When the (100) tetragonal Rb₂NaHgF₆ surface (I4/m, #87) (12.3-Å-thick slab) is calculated with vdW-DF3-opt2, the work function Φ is 7.38 eV.

When a film, in (010) orientation, of Hf₄O (≈14-Å-thick layer) is calculated with DFT-r2SCAN, the work function Φ is 3.46 eV.

When the (100) tetragonal ZrMoN surface (P4/nmm, #129) (8.0-Å-thick slab) is calculated with DFT (LDA), the work function Φ is 3.64 eV.

We ran DFT-r2SCAN on the (100) surface of BaRhIrSn2 (P4/nmm) (6.9 Å film) and found that its work function Φ is 3.55 eV.

We ran DFT-r2SCAN on the (0001) surface of Mn3Co (P63/mmc) (7.8 Å film) and found that its work function Φ is 5.05 eV.

We ran OFR2 on the (001) orthorhombic Nb₂MoGe₆ surface (C222, #21) (13.4-Å-thick slab) and found that its work function Φ is 4.09 eV.

We ran HSE03 on the (100) tetragonal La₄In₂O surface (I4/mmm, #139) (9.8-Å-thick slab) and found that its work function Φ is 2.60 eV.

When the (001) surface of WMo2Ge6 (Fmmm) (14.0 Å film) is calculated with DFT-PBEsol, the work function Φ is 4.34 eV.

When the (100) tetragonal WCrB₂ surface (I4₁md, #109) (7.5-Å-thick slab) is calculated with DFT-PBEsol, the work function Φ is 4.76 eV.

When the (100) tetragonal Ta₃Ge₂ surface (P4/mbm, #127) (13.6-Å-thick slab) is calculated with DFT-PBEsol, the work function Φ is 4.45 eV.

We ran HSEsol on the (110) tetragonal Fe₄Pt₃Ni surface (P4/mmm, #123) (3.8-Å-thick slab) (remark: doubtful: the cells may be in different spin or electronic states, so their differences needn't come from the stated change) and found that its work function Φ is 4.90 eV.

When the (110) cubic Cs₂TaBr₆ surface (Fm-3m, #225) (7.5-Å-thick slab) is calculated with SOGGA, the work function Φ is 3.69 eV.

When the (101) tetragonal Mg₅Zn₄Al₄ surface (I4/m, #87) (11.3-Å-thick slab) is calculated with DFT-r2SCAN, the work function Φ is 3.88 eV.

We ran DFT (LDA) on the (001) monoclinic Ag₂CuIn₄ surface (C2/m, #12) (10.5-Å-thick slab) and found that its work function Φ is 4.29 eV.

When a film, in (100) orientation, of silver nickelate (~10 Å thick, indexed on the ordered crystal's axes, outermost O replaced by Se) is calculated with DFT-r2SCAN (remark: doubtful), the work function Φ is 4.96 eV.

When the (10-10) hexagonal TiRhAs surface (P-62m, #189) (16.7-Å-thick slab) is calculated with DFT-PBEsol, the work function Φ is 3.96 eV.

When the (010) orthorhombic Sc₆PtCu₅ surface (Cmmm, #65) (13.6-Å-thick slab) is calculated with r2SCAN+SOC, the work function Φ is 3.54 eV.

We ran r2SCAN+D3(BJ) on a nanosheet of monoclinic ZrTaSnSe₆ (Cm, #8) (layer number N = 1) (remark: doubtful) and found that its work function Φ is 5.36 eV.

When the (100) tetragonal HfNbSn surface (I4/mmm, #139) (4.0-Å-thick slab) is calculated with DFT-r2SCAN, the work function Φ is 4.11 eV.

When the (11-20) surface of LaZrNi2Ge2 (P-3m1) (4.2 Å film) is calculated with DFT-HSE06, the work function Φ is 3.59 eV.

When the (110) L21 MnRh₂Al surface (8.4-Å-thick slab) is calculated with r2SCAN+rVV10, the work function Φ is 4.72 eV.

When the (10-10) rhombohedral Ca₄Pt₃Ag surface (R-3m, #166) (4.3-Å-thick slab) is calculated with DFT-r2SCAN, the work function Φ is 2.75 eV.

We ran r2SCAN+SOC on the (100) orthorhombic BaCu₂Si surface (Pmmn, #59) (8.3-Å-thick slab) and found that its work function Φ is 2.87 eV.

When the (111) cubic Rh₆Al₂B surface (Fm-3m, #225) (9.0-Å-thick slab) is calculated with DFT-HSE06, the work function Φ is 4.79 eV.